formula	space group	method	result
TlAuS	Cmcm	DFT-HSE06	calculated least direct gap 1.09 eV; calculated band gap with spin-orbit coupling 0.81 eV
KLi3Br4	P63mc	DFT-r2SCAN	calculated least direct gap 5.10 eV
Li3Mn4O8	C2/m	r²SCAN+U	calculated least direct gap 1.57 eV
ordered K0.5Na0.5N3	P2/m, #10	PBE0	calculated least direct gap 6.53 eV; density 1.77 g/cm³
cubic antiperovskite Na3HTe	-	DFT-HSE06	calculated least direct gap 3.72 eV; density 3.11 g/cm³; energy above competing phases -3 meV/atom
BaSrNiWO6	F-43m, #216	r²SCAN+U	calculated least direct gap 3.74 eV
hexagonal La(OH)3	P63/m	r²SCAN+rVV10	calculated least direct gap 4.23 eV
GeH4	Imm2, #44	r²SCAN+D4	calculated least direct gap 3.19 eV
ZnFeInO4	P3m1, #156	r²SCAN+U+rVV10	calculated least direct gap 2.10 eV
Y2MgSe4	Fd-3m	DFT-HSE06	calculated least direct gap 2.17 eV
Cs3GaF6	C2/m, #12	DFT-HSE06	calculated least direct gap 8.53 eV
Li2CaThSe4	Pm	DFT-HSE06	calculated least direct gap 2.97 eV
AgHgSBr	Pmma, #51	DFT-HSE06	calculated least direct gap 2.68 eV
LuThO2N	P3m1, #156	DFT-HSE06	calculated least direct gap 4.84 eV; density 10.37 g/cm³; energy above competing phases 228 meV/atom
NiMnS2	Cm, #8	DFT-HSE06	calculated least direct gap 2.58 eV; density 3.99 g/cm³
SiOBr2	I-4, #82	DFT-HSE06	calculated least direct gap 6.13 eV
LiAcTiO4	P4/nmm, #129	DFT-r2SCAN	calculated least direct gap 2.96 eV
Cs2(AsF6)F	R-3, #148	DFT-r2SCAN	calculated least direct gap 4.99 eV
PBrF2	Pnma, #62	r²SCAN+D4	calculated least direct gap 4.54 eV
VO	Pmmn, #59	DFT-r2SCAN	calculated least direct gap 1.91 eV
CaYO2(NO2)	Cm	DFT-HSE06	calculated least direct gap 4.13 eV; density 3.53 g/cm³; energy above competing phases 127 meV/atom
HfNH	F-43m	r²SCANh	calculated least direct gap 3.29 eV; density 10.59 g/cm³; energy above competing phases -64 meV/atom
LaMnO3	P2_1/c, #14	r²SCAN+U	calculated least direct gap 0.24 eV
KTl2Ag3S3	P4/nmm, #129	DFT-HSE06	calculated least direct gap 1.52 eV